Simulation summary

[transition-state theory on optB88-vdW//r2SCAN+rVV10] OH-terminated wz-CoO(0001), 5.7 bridge-bonded OH per nm², a model for cobalt's native oxide, reaction Mo(CO)6 → Mo(CO)5* + CO, 1.40 nm² cell, gas at 10 Pa (remark: r2SCAN+rVV10 missed its lab check on sticking probabilities; this method nearly closes the oxide's gap): k_B T² d ln k/dT for the reaction from the adsorbed state at 250 °C = 0.75 eV, log k (base 10, k in s⁻¹) for the surface reaction from the adsorbed state at 250 °C = 4.6, log10(k_rev/s⁻¹) at 250 °C = 8.2, decadic logarithm of the reaction probability per incident molecule at 250 °C = -7.3
[transition-state theory on HSE06-D3(BJ)//r2SCAN+rVV10] amorphous Al₂O₃ surface bearing 7.2 OH groups per nm², reaction W(CO)6 → W(CO)5* + CO at a full inhibitor layer of (dimethylamino)trimethylsilane (bound by SiMe3(NMe2) + H* → SiC3H9* + C2H7N; 2.7 per nm²), 1.11 nm² cell, gas at 10 Pa (remark: not checked against measurements; one patch of a glass that a learned potential made; the slab has a lower form; with estimated vibrations): k_B T² d ln k/dT for the reaction from the adsorbed state at 250 °C = 3.14 eV, log k (base 10, k in s⁻¹) for the surface reaction from the adsorbed state at 250 °C = -18.1, log10(k_rev/s⁻¹) at 250 °C = 9.6, decadic logarithm of the reaction probability per incident molecule at 250 °C = -28.7
[transition-state theory on optB88-vdW//r2SCAN+rVV10] amorphous SiO₂ surface bearing 4.1 OH groups per nm², reaction O-H* + Ru(EtCp)(NC4H4) → O-Ru(EtCp)* + pyrrole (Ru(EtCp)(NC4H4) = (ethylcyclopentadienyl)(pyrrolyl)ruthenium) at a full inhibitor layer of acetic acid (bound by AcOH + OH* → C2H3O2* + H2O; 3.4 per nm²), 1.45 nm² cell, gas at 10 Pa (remark: not checked against measurements; from a constrained structure, not a true saddle; one patch of a glass that a learned potential made; the slab has a lower form; with estimated vibrations): k_B T² d ln k/dT for the reaction from the adsorbed state at 250 °C = 2.24 eV, log k (base 10, k in s⁻¹) for the surface reaction from the adsorbed state at 250 °C = -9.8, log10(k_rev/s⁻¹) at 250 °C = 1.3, decadic logarithm of the reaction probability per incident molecule at 250 °C = -19.4
[transition-state theory on rev-vdW-DF2//r2SCAN+rVV10] amorphous Si3N4 with 4.3 NH2 and 4.3 NH per nm², reaction N-H* + HfCp(NMe2)3 → N-Hf(C5H5)(NMe2)2* + HNMe2 (HfCp(NMe2)3 = (cyclopentadienyl)tris(dimethylamido)hafnium) at a full inhibitor layer of acetic acid (bound by AcOH + NH2* → C2H3O2* + NH3; 4.3 per nm²), less one molecule per cell,, 1.16 nm² cell, gas at 10 Pa (remark: not checked against measurements; its edge-sharing tetrahedra may be unusually reactive; one patch of a glass that a learned potential made; the slab has a lower form; with estimated vibrations): k_B T² d ln k/dT for the reaction from the adsorbed state at 250 °C = 1.38 eV, log k (base 10, k in s⁻¹) for the surface reaction from the adsorbed state at 250 °C = -3.0, log10(k_rev/s⁻¹) at 250 °C = 8.7, decadic logarithm of the reaction probability per incident molecule at 250 °C = -16.2